Task: estimate the rev-vdW-DF2 result for AbbA–BccB–CbbC–BaaB-stacked 4L GaSe (atomic planes listed from the bottom, A/B/C for anions and a/b/c for cations) (remark: not checked against measurements; sensitive to the choice of valence shells).
Answer: interlayer binding energy (per interface) 15.59 meV/Å²